DFT results

| crystal | symmetry | system | theory | remark | result |
|---|---|---|---|---|---|
| Ge3≡Ge• dangling bond near the GeO₂/Ge(001) interface, model 2 | - | distance from interface 1 into the Ge: 2.3 Å | HSE06 | one site in one model | net spin moment, q = 0 1 Bohr magnetons; shortest bond length of the Ge atom, to Ge, charge state 0 2.405 Å; IAO partial charge on Ge (charge state 0) -0.03 e; Hirshfeld spin moment of the Ge atom carrying the most spin, charge state 0 0.52 Bohr magnetons |
| SrCu₂Si₂ | I4/mmm, tetragonal | (111) single crystal, in-plane transport perpendicular to [11̄0], fully diffuse surface scattering (p = 0) | r²SCAN + a Boltzmann size-effect model | not checked against measurements; its bulk resistivity comes from a calculation that missed its lab check | ρ_film (5 nm, 295 K) 16.8 uOhm cm; ρ_film (10 nm, 295 K) 12.6 uOhm cm; ρ_film (20 nm, 295 K) 10.2 uOhm cm |
| wurtzite CdS | - | Tiᵢ defect | r²SCAN+rVV10 | the spin is unsure; a lower state may be missing | number of unpaired electrons in the +3 charge state 1; number of unpaired electrons in the +2 charge state 2; number of unpaired electrons in the +1 charge state 3; Ti local moment for q = +3 (PAW sphere) 0.93 Bohr magnetons; Ti local moment for q = +2 (PAW sphere) 1.61 Bohr magnetons; Ti local moment for q = +1 (PAW sphere) 1.85 Bohr magnetons |
| lone Sb adatom on suspended monolayer graphene with a Stone-Wales defect | - | - | r²SCAN+rVV10 | not checked against measurements | through-plane migration barrier across the sheet from the landing site 6.50 eV |
| In₂O₃ in the amorphous state | - | O atom (bonded to 4 In at 2.05 to 2.34 Å), no defects, quench #1 | LAK on r²SCAN geometries | such values missed their lab check; a learned potential made the glass; the sign means little, as η is near 1 | C_Q(¹⁷O) -3.07 MHz |
| Si | - | Zn_Si–Sn_Si complex, charge -2, atom: Si with 1 Zn at 2.31 Å and 3 Si at 2.33 to 2.34 Å, 2.3 Å from the defect | r²SCAN ΔSCF | such values missed their lab check; one k-point can split like atoms by about 0.3 eV; the frozen core may make Si's shifts 10 to 20% too large | Si 2p core-level shift (CLS) referenced to the ideal bulk crystal -1.28 eV; initial-state Si 2p binding-energy shift with respect to the pristine crystal -1.26 eV; final-state term of the Si 2p CLS (referenced to the defect-free bulk) -0.02 eV |
| a free-standing (100) film of 6 cation layers cut from antipolar orthorhombic (Pbca) HfO2 | - | indexed on a 10.0 × 5.2 × 5.0 Å cell, at +1.5% biaxial strain, bare | r²SCAN+rVV10 | not checked against measurements; it may have no barrier to the lower form; only metastable; the k-mesh can miss a band edge | ionization energy averaged over both surfaces 7.44 eV; electron affinity χ (two-surface average) 3.23 eV; computed E_g (counting any surface states) 4.2 eV |
| Al₃Sc | Pm3̄m, cubic | Cu diffusion via vacancies, substitutional on the Al site, paired with an Al vacancy, chemical potentials limited by the elemental phases or spontaneous vacancy formation, competing compounds neglected | optB86b-vdW on r²SCAN geometries | the same calculation in r2SCAN missed its lab check; diffusion in real samples may be far faster | E_a for diffusion, equilibrium c_v, Al-rich 2.58 eV; E_a for diffusion, equilibrium c_v, Sc-rich 1.94 eV |
| Ga₂O₃ in the amorphous state | - | 15 O atoms (those within 4 Å of the defect) at an O vacancy holding one H (charge -1; as H on metal; the missing O was bonded to 3 Ga; nearest metals Ga at 1.7 Å, Ga at 1.9 Å, Ga at 2.3 Å, Ga at 3.4 Å and Ga at 3.6 Å) | r2SCAN | not checked against measurements; a learned potential made the glass; metals trap two of the electrons, and in HSE06 such forms are almost never as stable as charge +1; without the cell's charged background, about 0.2 eV higher per unit of positive charge | mean initial-state chemical shift in O 1s binding energy with respect to the same sites in the defect-free host -0.12 eV |
| OH-terminated amorphous InGaZnO₄ (6.9 OH nm⁻²) | - | surface O atom (bonded to 2 H and In; donating an H bond to Cl, donating an H bond to O; 0.2 Å above the adsorbate-free surface's top heavy atom) beside intact adsorbed BCl3, areal coverage of 0.86 per square nanometer | r²SCAN+rVV10 | one small patch, and a learned potential made the glass; the surface is metastable, as it has a lower form; a bond of the surface opens | minimum bond distance r_min(O–H) 0.98 Å; length of the longest oxygen–hydrogen bond 1.00 Å; internuclear distance of the oxygen-indium bond 2.22 Å; H···A contact length of the donated hydrogen bond (A = Cl) 2.30 Å; H···A contact length of the donated hydrogen bond (A = O) 1.72 Å |
| α-Al₂O₃ | R3̄c, rhombohedral | Pt_Al defect, charge state +1 | HSE06 | - | smallest eigenvalue of the on-site force-constant matrix of Pt 52.9 eV/Å²; intermediate principal value of the onsite force-constant tensor Φ_ii of the platinum atom 56.9 eV/Å²; on-site force constant of Pt along the stiffest direction 56.9 eV/Å² |
| Si vacancy near the HfO₂/Si(001) interface | - | 4.6 Å into the silicon beneath its HfO₂-covered top (001) surface (interface 1), position bonded to 4 Si | HSE06 | one site in one model; the defect moves or rebonds away from this site; this method missed its lab check | isotropic Si-29 hyperfine coupling constant of the atom with the largest spin density, charge state -1 -304.3 MHz |
| an O vacancy holding one H in amorphous Ga-Zn oxide (Ga:Zn = 1:5) | - | mean over sites | HISS + transition-state theory with r²SCAN prefactors | a learned potential made the glass; not checked against measurements | log10(k/s⁻¹) for the lowest-barrier M–H → hydroxyl conversion at 100 °C, q = +1 -7.3; log10(k/s⁻¹) for the lowest-barrier M–H → hydroxyl conversion at 250 °C, q = +1 -1.5; log10(k/s⁻¹) for the lowest-barrier M–H → hydroxyl conversion at 400 °C, q = +1 1.8 |
| polar o-phase (Pca21) ZrO₂ (111) film with 5 layers of metal ions and vacuum on both sides | - | polar axis ∥ c, biaxial strain ε = -1.5%, 1 × (OH⁻ on the +P face, H⁺ on the −P face) added per 44 Å² surface cell | r²SCAN+rVV10 | not checked against measurements | d_1,2 (cation layers numbered from the P+ surface) 3.008 Å; d_2,3 (cation layers numbered from the P+ surface) 2.994 Å; d_3,4 (cation layers numbered from the P+ surface) 3.007 Å; d_4,5 (cation layers numbered from the P+ surface) 2.993 Å |
| N substituting for O at the 180° domain wall on (100) in tetragonal PbTiO₃ | - | biaxially clamped to SrTiO₃ along a and b, defect charge state -1, located at (0, 0.5, 0.5) of the paraelectric parent cell, periodic wall area 65 Å² per defect | r²SCAN+rVV10 | not checked against measurements; uncorrected for its images' field, which can attract the wall | defect–domain-wall binding energy (positive = attractive) 0.037 eV; magnitude of ΔE between the domains on either side of the wall 0.001 eV |
| bare tungsten(110) | - | pentakis(dimethylamido)tantalum adsorbed on a full inhibitor layer of aniline (bound by aniline → C6H6N* + ½ H2; 2.0 per nm²), less one molecule per cell,, A = 1.48 nm² per cell | transition-state theory on r²SCAN+rVV10 | not checked against measurements; with estimated vibrations | Arrhenius desorption activation energy of the intact molecule at 250 °C 1.14 eV; log10 of the pre-exponential for desorption of the adsorbed molecule without reaction, in s⁻¹, at 250 °C 19.6; log10[k_des,mol (s⁻¹)] at 150 °C 6.0; log10[k_des,mol (s⁻¹)] at 250 °C 8.6; log10[k_des,mol (s⁻¹)] at 350 °C 10.4 |
| rutile SnO₂ | - | B_O defect, best-case growth conditions for incorporation, μ_B = -2.24 eV and μ_O = -2.81 eV with the elemental standard states as zero | r²SCAN with HSE06 band edges | not checked against measurements | defect formation energy at the valence band maximum (q = +3) -4.51 eV |
| an O vacancy with added F near the interface of amorphous Al2O3 on amorphous InGaZnO4 | - | 0.2 Å into the amorphous InGaZnO4 from interface 1 | r2SCAN | one site in one model; not checked against measurements | binding energy of F relative to a free F atom (positive if bound), charge state +1 before and after binding 6.11 eV |
| gas-phase ion-pair formation e⁻ + HfCl2(OMe) → HfCl(OMe)⁺ + Cl⁻ + e⁻ | - | - | ωB97M-V//ωB97X-D3(BJ) | not checked against measurements | reaction threshold energy from thermochemistry at 0 K 8.41 eV |
| Mo(110) bearing 5.4 terrace Cl per nm² | - | etch step *MoOCl2 + *Cl → MoOCl3(g) (the Mo is an adatom, and takes Cl from the terrace), surface area of 1.12 nm² per cell | transition-state theory on RPBE//r²SCAN+rVV10 | not checked against measurements; a structure isn't fully relaxed; the products lie above the transition state; the saddle may be that of another motion | log10 of the unimolecular rate constant in s⁻¹ at 25 °C, intermediate to transition state 2.7; log10 of the unimolecular rate constant in s⁻¹ at 250 °C, intermediate to transition state 7.0; log10 of the unimolecular rate constant in s⁻¹ at 600 °C, intermediate to transition state 9.3 |
| an isolated pair of neutral Cl and Mo atoms | - | lowest electronic state found, positive if the Mo end is positive | scalar-relativistic r²SCAN | - | dipole moment function μ(R) at R = 2 Å 2.44 D |
| gas-phase dissociative electron attachment e⁻ + BMe2(AsH3) → BMe(AsH3)⁻ + CH3 | - | - | PBE0-D3(BJ)//ωB97X-D3(BJ) | not checked against measurements; the neutral has a lower form | reaction threshold energy from thermochemistry at 0 K 3.50 eV |
| isolated neutral As–Ta atom pair | - | lowest-lying electronic state obtained | scalar-relativistic r²SCAN | - | highest occupied molecular orbital energy at a separation of 1.4 Å -4.15 eV; highest occupied molecular orbital energy at a separation of 1.5 Å -3.77 eV; highest occupied molecular orbital energy at a separation of 1.6 Å -4.76 eV; highest occupied molecular orbital energy at a separation of 1.8 Å -5.31 eV; highest occupied molecular orbital energy at a separation of 2 Å -5.32 eV; highest occupied molecular orbital energy at a separation of 2.2 Å -5.09 eV |
| a Si dangling bond (backed by three O) with added O near the interface of SiO2 on the polar faces of 4H-SiC | - | 4.6 Å into the amorphous SiO2 from interface 1, the Si face, (0001), of 4H-SiC against SiO2 | TASK | one site in one model; a lower structure may be missing; the passivant also bonds to other atoms; the same calculation in HSE06 missed its lab check | Fermi level above the 4H-SiC VBM at which charge states 0 and -1 have equal formation energy 0.27 eV |
| (0001) surface of β-Si₃N₄ with NH₂ and NH coverages of 6.0 and 6.0 nm⁻² | - | Hf atom (in BCl2H5HfN3; bonded to 3 N, and to 4 N of the surface) of the adsorbed product of the step Hf-N-H* + BCl3 → Hf-N-BCl2* + HCl (earlier: HfCl4 binds at N-H and loses Cl as HCl, then NH3 replaces the grafted group's Cl with NH2, releasing HCl (three times)), areal coverage of 0.67 per square nanometer | r²SCAN ΔSCF on r²SCAN+rVV10 geometries | not checked against measurements; the product may have lower forms; less sure for a transition metal in a compound | XPS chemical shift of Hf 4f7/2 vs. Hf bonded to 4 Cl in HfCl₄(g) -4.83 eV; initial-state term of ΔE_B(Hf 4f7/2) relative to Hf attached to 4 Cl in HfCl₄ gas -3.60 eV; final-state contribution to the Hf 4f7/2 core-level shift relative to Hf bonded to 4 Cl in gas-phase HfCl₄ -1.23 eV |
| first transition structure in the reaction where H₃PO₄ cleaves the Si–N bond of Si(NHSiH₃)(NH₂)₂–NH₂ (a molecular model of silicon nitride) in water | - | 3 further explicit waters, etchant at 1 mol/L, associative path; at this point: Si-O forms | B3LYP-D4/C-PCM | - | silicon–nitrogen separation along the bond to the leaving group 1.883 Å; modulus of the imaginary frequency ω_i 95 1/cm; incipient Si–O bond length 2.419 Å; angle θ between the incipient bond and the bond to the leaving group (LG) 166 ° |
| MoO₂Cl₂(ads) → MoO₂Cl(ads) + Cl(ads) on tetragonal MoSi₂(110) (Mo/Si termination) | - | - | rev-vdW-DF2 | this method puts whole depositions too far uphill | energy of reaction with all species adsorbed separately 0.06 eV |
| gaseous pyrrole | - | N atom (bonded to H and 2 C), single molecule in vacuum | RPBE ΔSCF on r²SCAN+rVV10 geometries | - | binding energy E_b of the nitrogen 1s level with respect to the vacuum level on a scale anchored to one measured peak 406.09 eV; XPS chemical shift of N 1s vs. N bonded to 3 H in NH₃(g) 0.57 eV |
| ZrO₂ + 6.25 at.% Si (cation basis), orthorhombic Pbca, antipolar | - | -1% biaxial strain relative to the polar phase's (111) plane, lowest-energy orientation for this phase, one Zr₃₀Si₂O₆₄ SQS cell | r²SCAN+rVV10 | - | V per cation 33.07 Å3; average in-plane stress (positive = tensile, negative = compressive) -1.5 GPa |
| Si-terminated NbSi₂(101̄2) slab with one Ru atom substituted for Si in its uppermost atomic plane | - | Ru displaced from the lattice site after relaxation | RPBE on rescaled rev-vdW-DF2 geometries | the same calculation in rev-vdW-DF2 missed its lab check on pure metals | substitution energy E_sub (Ru on the Si site, elemental solid reference states) 1.68 eV; seg. energy (ref. like site at depth 4.1 Å, negative favors this site) -0.10 eV |
| polar orthorhombic ZrO₂ with Ge substituting for 6.25% of the cations | - | +2% biaxial strain relative to the polar phase's (111) plane, lowest-energy orientation for this phase, one Zr₃₀Ge₂O₆₄ SQS cell | LDA | not checked against measurements; the best-oriented polar phase is strongly distorted | computed E_g (counting any defect levels) 3.8 eV |
| otherwise clean (110)-oriented GaAs surface | - | reaction AsH2* → AsH* + H* (decomposition of an adsorbed fragment; the group's H moves to a surface As atom that is three or more bonds from its site, and its As atom bonds to a surface As atom that is three or more bonds from its site) at two bonded surface atoms (Ga-AsH2 and As-H), A = 1.35 nm² per surface cell | r²SCAN+rVV10 | - | q_Bader of the reacting H atom at the TS -0.16 e |